Calculated properties

## As₂BaHf (space group P6₃/mmc), neutral Hf vacancy, supercell of 32 atoms
r2SCAN meta-GGA results
mean outward shift of the defect site's first shell of neighbours: 0.049 Å
largest shift of a host atom: 0.106 Å